Simulation summary

Within DFT (PBEsol), RbKHgSb (space group F-43m, cubic) is found to have an enthalpy of formation of -0.3 eV per atom. Within vdW-DF-cx, Pt3Ge (space group P6_3/mmc, hexagonal) (remark: doubtful: it includes the strain energy of another functional's geometry) is found to have an enthalpy of formation of -0.1 eV per atom. Within DFT (PBEsol), ThCr2Ge2 (space group I4/mmm, tetragonal) is found to have an enthalpy of formation of -0.4 eV per atom. Ca3Se2S (space group Pm, monoclinic) was studied in DFT (r2SCAN), where its enthalpy of formation equals -2.1 eV per atom.